When B2 YIr (non-spin-polarized) is calculated with r2SCAN, the theoretical density is 11.71 g cm⁻³, the atomisation energy per atom is 6.48 eV atom⁻¹ and the total DOS at the Fermi energy is 0.41 per eV per atom.
When Ba2Sn (space group #225) is calculated with HSE06, the theoretical VBM–CBM gap is 0.5 eV.
We ran r2SCAN on PdAsP (space group #198) and found that its shear modulus of elasticity is 82 GPa and its modulus of elasticity in tension is 205 GPa.
When KCON (space group #167) is calculated with r2SCAN+rVV10, the ΔHf is -1.2 eV atom⁻¹.
When Bi3AlO6 (space group #146) is calculated with r2SCAN+D4, the ΔHf is -1.7 eV atom⁻¹.
We ran r2SCAN+rVV10 on PbCl2 (space group #189) and found that its theoretical density is 6.15 g cm⁻³, its decomposition energy ΔEd (compound minus competing phases) is 19 meV atom⁻¹ and its atomisation energy per atom is 3.35 eV atom⁻¹. Experiment gives PbCl2 (Pnma) a cohesive energy of 2.7 eV per atom. Experiment gives PbCl2 (orthorhombic, Pnma) a density of 5.9 g/cm³ (298 K).
We ran PBE on InAlF4 (space group #5) and found that its magnetic moment per atom is 0.0 μB/atom.
We ran r2SCAN on tetragonal KN3 and found that its ΔHf is -0.2 eV atom⁻¹. Experimentally, it has a formation enthalpy of -0.33 kcal/mol, or -0.00358 eV/atom.
When Cs2CN2 (space group #164) (non-spin-polarized) is calculated with r2SCAN, the average volume per atom is 31 Å3/atom.
We ran r2SCAN on Y2ZrO5 (space group Cmc21) and found that its theoretical density is 4.63 g cm⁻³, its decomposition energy ΔEd (compound minus competing phases) is 49 meV atom⁻¹ and its atomisation energy per atom is 7.32 eV atom⁻¹.
We ran r2SCAN+rVV10 on Cs2BeSiO4 (space group #5) and found that its average sound velocity vm is 2.00 km/s, its highest acoustic velocity v_max over all propagation directions is 6.57 km/s, its slowest speed of sound in any crystal direction is 0.90 km/s, its polycrystalline acoustic impedance is 16.7 MRayl and its minimum lattice thermal conductivity at room temperature (Cahill model) is 0.61 W/m·K.
We ran HSE06 on Tl2AlF5 (space group P4/mmm) and found that its theoretical minimum direct band gap is 5.06 eV.